Calculated properties

gaseous Se(nPr)2 | PBE0-D3(BJ) | dipole moment: 1.73 D | E_HOMO: -5.93 eV | calculated E_gap (HOMO-LUMO): 5.69 eV | zero-point vibrational energy: 496.4 kJ mol⁻¹ | standard molar entropy at 298 K: 415 J/(mol K) | harmonic vibrational frequency of the most intense IR band: 3123 cm-1
gaseous GeH3(SMe) | PBE0-D3(BJ) | dipole moment: 1.45 D | E_HOMO: -6.76 eV | calculated E_gap (HOMO-LUMO): 6.42 eV | zero-point vibrational energy: 163.3 kJ mol⁻¹ | standard molar entropy at 298 K: 323 J/(mol K) | harmonic vibrational frequency of the most intense IR band: 2131 cm-1
neutral Ru atom interacting with a neutral Bi atom in vacuum, lowest electronic state found, positive when Bi carries the partial positive charge | scalar-relativistic r²SCAN | electric dipole moment at an internuclear distance of 1.5 Å: 1.07 D | electric dipole moment at an internuclear distance of 1.6 Å: 0.42 D | electric dipole moment at an internuclear distance of 1.8 Å: -0.01 D | electric dipole moment at an internuclear distance of 2 Å: -0.10 D | electric dipole moment at an internuclear distance of 2.2 Å: -0.26 D | electric dipole moment at an internuclear distance of 2.4 Å: -0.54 D
gaseous MoO(OSiH2OSiH2OH)Cl3 | ωB97X-D3(BJ) | dipole moment: 3.49 D